HSEsol predicts that triclinic C7H9NO2Se (P1, #1) ([001] axis strained uniaxially by -1.2%) has a calculated band gap of 5.15 eV.
DFT (LDA) predicts that AuHg2GaS4 (I-42m) has a volume of 22.6 Å³/atom.